DFT results

At the RPBE//r2SCAN+rVV10 level, the removal of one surface atom as CuCl2(g) on initially bare Cu(111), after adsorbing 9.1 Cl per nm² (0.66 nm² cell) (remark: not checked against measurements; an upper bound) shows an energy cost of removal at the easiest site found, with any ligands abstracted from the surface of -0.26 eV.